First-principles data

At the transition-state theory on r2SCAN+rVV10 level, the reaction C3H4F3S* → C3H3F3 + SH* at a full inhibitor layer of CF3C2H4SH (bound by CF3C2H4SH → C3H4SF3* + ½ H2; 5.7 per nm²) on clean Ru(0001) (1.57 nm² cell) (remark: this method missed its lab check on layers' densities and losses; with estimated vibrations) shows a Arrhenius activation energy of the forward reaction (250 °C) of 1.94 eV, a log10 of the prefactor of the forward reaction in s⁻¹ (250 °C) of 13.2, a log10 of the rate constant of the forward reaction in s⁻¹ (250 °C) of -5.5 and a log10 of the reverse rate constant in s⁻¹ (250 °C) of 8.2.